First-principles data

ZnCr₂SnO₆ (zinc chromium tin oxide) (space group No. 146) by r²SCAN+U shifted to the HSE06 gap → RI (long-wavelength limit) 2.10, high-frequency dielectric constant 4.39, index of refraction n for 589 nm light 2.15, double refraction at long wavelengths 0.018, birefringence value (Δn) at λ = 589 nm 0.017, reciprocal dispersive power 29
K3PO3S (space group R3c) by r2SCAN → effective mass of holes in the a–b plane 33 m_e, m_h* (∥ c) 18 m_e
Rh₈Ir₂Pt intermetallic (space group No. 12) by r2SCAN → mean Bader atomic volume of rhodium 13.5 Å³, mean Bader atomic volume of iridium 14.9 Å³, mean Bader atomic volume of platinum 15.9 Å³
VO(SO₄)·6H₂O (space group No. 2) by r²SCAN+U+rVV10 → m_e* (DOS) 11 m_e, effective conduction band density of states (300 K) 9e+20 per cm³, energy offset of the next same-spin conduction band 0.03 eV, energy distance to the bottom of the conduction band of opposite spin 0.75 eV, hole effective mass m_p* 20 m_e, effective hole mass for density of states calculations 9.3 m_e
ScCo₈ intermetallic (space group No. 139) by r2SCAN → Fermi-level density of states 0.50 per eV per atom
MgSc₂MoO₆ (magnesium scandium molybdenum oxide) (space group No. 1) by r²SCAN+U → m_e* (DOS) 7.3 m_e, effective conduction band density of states (300 K) 4.9e+20 per cm³, energy offset of the next same-spin conduction band 0.86 eV, hole effective mass m_p* 17 m_e, effective hole mass for density of states calculations 15 m_e, effective valence band density of states (300 K) 1.5e+21 per cm³
YWN₃ (yttrium tungsten nitride) (space group No. 63) by r2SCAN → modulus of rigidity 77.3 GPa, Young's modulus 199 GPa, Poisson's ratio 0.29, density 7.67 g/cm3, hydrostatic bulk modulus 152 GPa, A_U 0.44
Rb3InSi5O12(OH)2 (space group Cc) by r2SCAN → mean Bader atomic volume of rubidium 26.7 Å³, mean Bader atomic volume of indium 11.4 Å³, mean Bader atomic volume of hydrogen 1.9 Å³, mean Bader atomic volume of silicon 2.8 Å³, mean Bader atomic volume of oxygen 17.3 Å³
MgAgAs (magnesium silver arsenide) (space group No. 62) by r2SCAN → formation energy -0.35 eV atom⁻¹
Na3MnZr2Se6 (space group C2/m) by r2SCAN → Fermi-level density of states 0.30 per eV per atom
Sr₃Ga₉Al₂ intermetallic (space group No. 71) by r2SCAN → ħω_p 4.95 eV, √⟨v_F²⟩ 7.69 ×10⁵ m/s, ρλ 16.5 ×10⁻¹⁶ Ω m², ω_p,min 4.58 eV, largest principal plasma frequency 5.31 eV, product of resistivity and electron mean free path along the most favourable axis 15.5 ×10⁻¹⁶ Ω m²
Ca₃Ag₂Zn₂Sb₄ (calcium silver zinc antimonide) (space group No. 164) by r²SCAN+rVV10 → C_abs/V of a small sphere in water (400–700 nm) 6.9 μm²/μm³, C_abs/V of a small sphere in water (700–1350 nm) 0.50 μm²/μm³
Cs3NaPb2F9 (space group P-3m1) by r2SCAN → Pb 6s contribution to N(E_F) in states per eV per Pb atom 0.71, Pb 6p contribution to N(E_F) in states per eV per Pb atom 0.023, F 2p contribution to N(E_F) in states per eV per F atom 0.22
MgGa₂Te₄ (magnesium gallium telluride) (space group No. 121) by r²SCAN+rVV10 shifted to the HSE06 gap → RI (long-wavelength limit) 2.82, high-frequency dielectric constant 7.97, index of refraction n for 589 nm light 3.21, double refraction at long wavelengths 0.008, birefringence value (Δn) at λ = 589 nm 0.021, photon energy at which the direct absorption coefficient reaches 1 μm⁻¹ 1.50 eV
Na2PaSb2Se6 (space group C2/m) by r²SCAN+rVV10 → modulus of the antimony nuclear quadrupole coupling e²Qq/h 47.7 MHz, max. NQR freq. (Sb) 13.3 MHz
TiRhIr4 (space group Cmmm) by r2SCAN → real part of the dielectric function at 633 nm -6.2, imaginary permittivity ε″ at 633 nm 43